Simulation summary

## Ca2Ir2O7 (I41/amd)
hybrid DFT (HSE06) results
DOS within ~0.4 eV of EF: 0.422 states/eV per atom

## monoclinic Y6Si2PTe3 (No. 12), neutral Te vacancy (site 1 of 2), 36-atom cell
DFT (PBEsol) results
DOS within ~0.4 eV of EF: 0.338 states/eV per atom

## tetragonal ScFe4As2 (No. 136)
DFT (r2SCAN) results
DOS within ~0.4 eV of EF: 0.700 states/eV per atom
spin polarisation in the vicinity of the Fermi level: -31.24 %
maximum site-projected spin moment: 2.288 Bohr magnetons

## hexagonal Mo4Co3 (No. 191)
DFT (LDA) results
DOS within ~0.4 eV of EF: 1.122 states/eV per atom

## NbW3 (P42/mmc), Sn substituting for Nb, 1 in 8
HSE12s results
DOS within ~0.4 eV of EF: 0.466 states/eV per atom

## trigonal SnSi5 (No. 156), neutral Si-on-Sn antisite (site 2 of 2), 36-atom cell
DFT (LDA) results
DOS within ~0.4 eV of EF: 0.098 states/eV per atom

## orthorhombic Cs2PdAuO4 (No. 38), neutral Cs self-interstitial, 32-atom cell
hybrid DFT (HSE06) results
DOS within ~0.4 eV of EF: 0.330 states/eV per atom

## monoclinic Mo3VS6Se2 (No. 8), neutral Se vacancy (site 2 of 2), 24-atom cell
mBEEF results
DOS within ~0.4 eV of EF: 0.322 states/eV per atom

## tetragonal Fe3O4 (iron(II,III) oxide) (No. 141), Pb-on-Fe substitution (6-fold site), 1 in 12
hybrid DFT (HSE06) results
remark: doubtful: the cell isn't fully relaxed
DOS within ~0.4 eV of EF: 0.057 states/eV per atom
spin polarisation in the vicinity of the Fermi level: -92.23 %
total spin magnetic moment of the cell: 50 Bohr magnetons
maximum site-projected spin moment: 4.210 Bohr magnetons

## δ′-Ti2N (I41/amd), Al substituting for Ti, 25% Al
DFT (LDA) results
DOS within ~0.4 eV of EF: 0.507 states/eV per atom

## Zr3NbGa2C2 (P3m1), neutral Ga vacancy (next to 6 Ga, 3 Nb and 3 Zr), 32-atom cell
hybrid DFT (HSE06) results
DOS within ~0.4 eV of EF: 0.332 states/eV per atom

## cubic AuZnGe (No. 216), Ag-on-Au substitution, 1 in 8
hybrid DFT (HSE06) results
DOS within ~0.4 eV of EF: 0.246 states/eV per atom

## C15 ytterbium dialuminide
DFT (LDA) results
DOS within ~0.4 eV of EF: 0.483 states/eV per atom

## Ti3Rh2Au (P4/mmm), Nb substituting for Ti (next to 8 Rh and 4 Ti), 1 in 12
DFT (PBEsol) results
DOS within ~0.4 eV of EF: 1.154 states/eV per atom
maximum site-projected spin moment: 0.000 Bohr magnetons
spin polarisation in the vicinity of the Fermi level: 4.37 %

## rock salt scandium monoselenide
DFT (PBEsol) results
DOS within ~0.4 eV of EF: 0.601 states/eV per atom

## Hf4Zr3Ti3CuRh (R3m)
DFT (PBEsol) results
DOS within ~0.4 eV of EF: 1.192 states/eV per atom

## hexagonal SnMoTe4 (No. 187)
r²SCAN+rVV10 results
remark: doubtful
DOS within ~0.4 eV of EF: 0.373 states/eV per atom

## tetragonal NbWMo2Si8 (No. 139), neutral Mo vacancy, 24-atom cell
optB88-vdW results
DOS within ~0.4 eV of EF: 0.296 states/eV per atom

## Co2B (I4/mcm), As substituting for Co, 1 in 16
hybrid DFT (HSE06) results
DOS within ~0.4 eV of EF: 0.181 states/eV per atom
spin polarisation in the vicinity of the Fermi level: 33.31 %
total spin magnetic moment of the cell: 22 Bohr magnetons
maximum site-projected spin moment: 1.942 Bohr magnetons

## SrMg2Au (Cmcm), K substituting for Sr, 1 in 8
hybrid DFT (HSE06) results
DOS within ~0.4 eV of EF: 0.462 states/eV per atom

## monoclinic PtTeSe4 (No. 12), Sb-on-Se substitution (2-fold site), 1 in 24
r²SCAN+D3(BJ) results
DOS within ~0.4 eV of EF: 0.342 states/eV per atom

## tetragonal YRh2GaSi (No. 129), neutral Ga self-interstitial, 30-atom cell
r²SCAN+SOC results
DOS within ~0.4 eV of EF: 0.380 states/eV per atom

## trigonal ScPdSi (No. 157)
optB88-vdW results
DOS within ~0.4 eV of EF: 0.550 states/eV per atom

## monoclinic ZrTaSn2Se8 (No. 10), neutral Zr self-interstitial, 36-atom cell
rVV10 results
DOS within ~0.4 eV of EF: 0.335 states/eV per atom